Computed values

Within DFT-PBE, the trigonal AlBNP (11-20) surface (P3m1, no. 156) (film 9.5 angstroms in thickness) is found to have a surface formation energy of 1.2 J/m^2.